{"formula": "ferroelectric orthorhombic HfO2", "case": "Ag interstitial (Ag_i)", "xc": "r2SCAN", "remark": "the guest may have taken a host atom's site; this charge state isn't settled", "Q_Bader(Ag), q = -2 [e]": -0.58}